Calculated properties

compound	space group	method	remark	result
Cs2BaO2	P-3m1	HSE	-	theoretical electronic band gap 2.44 eV
monoclinic PdPtGe₂Se₂	P2₁	r²SCAN+rVV10	without LO-TO splitting	maximum zone-center phonon frequency (no LO-TO splitting) 246 cm⁻¹